First-principles data

crystal & symmetry & case & theory & vacuum work function [eV] & experiment \\
\hline
Mn$_2$NiAu & I4/mmm & (213) surface & r2SCAN & 4.18 & - \\
Mo5B3 & I4/mcm & (102) surface & r2SCAN & 4.41 & - \\
D019 TiCo$_3$ & - & (10$\bar{1}$0) surface & r2SCAN & 4.35 & - \\
Sm$_2$CrNiSi$_4$ & Pmmn & (100) surface & r2SCAN & 4.11 & - \\
ZrN & P6$_3$/mmc & (21$\bar{3}$0) surface & r2SCAN & 3.56 & ZrN (Fm-3m): work function = 3.9 eV \\
W$_4$Al & I4/m & (231) surface & r2SCAN & 4.55 & - \\
MnP-type PtGe & - & (001) surface & PBEsol & 4.69 & - \\
Th$_2$MnAl$_3$ & P6$_3$/mmc & (11$\bar{2}$0) surface & r2SCAN & 3.81 & - \\
Nd(CO$_3$)$_2$ & C2/c & (11$\bar{1}$) surface & r2SCAN & 8.00 & - \\
Li$_4$Mn$_3$Ga$_2$Te$_9$ & C2 & (001) surface & r2SCAN & 4.89 & - \\
WOs$_3$ & P6$_3$/mmc & (0001) surface & r2SCAN & 4.99 & - \\
Li$_2$AuBi & Pnma & (201) surface & r2SCAN+D4 & 2.79 & - \\
HfNbMn3Al & P63mc & (10-10) surface & r2SCAN & 4.07 & - \\
Cr$_5$PdGa$_6$ & Immm & (123) surface & r2SCAN & 4.51 & - \\
Mn$_2$Be & I4/mcm & (100) surface & r2SCAN & 3.70 & - \\
LuNi$_4$Sn$_2$ & I4/mcm & (310) surface, no spin & r2SCAN & 4.32 & - \\